Simulation summary

α-cristobalite SiO2(101) with 4.9 NH2 per nm², etch step (*O)Si(OH)3 + H2O(g) → *OH + Si(OH)4(g) (H2O breaking the last Si-O back bond; once the site has reacted with 2 H2O), 1.63 nm² cell
functional: r²SCAN+rVV10
remark: this method missed its lab check on barriers; a lower path may exist; the surface is metastable, as it has a lower form
E_act (adsorbed reactants → TS): 1.75 eV
E_TS (relative to separated reactants): 1.00 eV
E_a,rev (from adsorbed products): 1.69 eV